Computed values

nonpolar o-phase (Pbcn) Hf₀.₅Zr₀.₅O₂ (001) film with 6 layers of metal ions and vacuum on both sides, indices based on a 5.0 × 5.7 × 5.2 Å unit cell, layered Hf/Zr ordering, 2 adsorbed H₂O per face, 28 Å² surface cell / one-shot HSE06 on r2SCAN+rVV10 orbitals and geometries (remark: not checked against measurements) / relative energy ΔE taking the bulk m-phase (P21/c) and isolated H₂O at 0 K as zero: 42.6 meV per cation / ΔE_bulk of the parent phase relative to the m-phase (P21/c): 82.6 meV per cation